formula & symmetry & case & theory & remark & result \\
\hline
LiSrP & P-6m2 & +2.4% biaxial strain in the (11-20) plane & sX-LDA & without LO-TO splitting & highest zone-center phonon 435 cm⁻¹ \\
TiSi3C4 & Amm2 & +0.75% uniaxial strain along [010] & GFN1-xTB (tight binding) & - & volume 11 Å³ per atom \\
FrCs3I4 & Cmmm & - & N12 & - & volume 60 Å³ per atom \\
MgTiGa2 & P4/mmm & -0.8% uniaxial strain along [001] & DFT-HSE06 & - & density of states within about 0.2 eV of the Fermi level 0.276 states/eV per atom; mean Fermi velocity 6.926 10⁵ m/s; energy relative to the unstrained cell 0.418 meV/atom; uniaxial stress, positive in tension -1.160 GPa \\
BaLaAg2Zn2 & P-3m1 & - & BLYP & - & volume 28 Å³ per atom \\
Ti3Zn2Ga & P4/mmm & +1.5% biaxial strain in the (001) plane & HISS & - & volume 15 Å³ per atom \\
HgZn3S4 & R3m & - & DFT-PBEsol & - & formation energy -0.6 eV per atom \\
W2CoIr3 & R-3m & - & DFT-r2SCAN & not the ground state & magnetic moment 0.4 μB per atom \\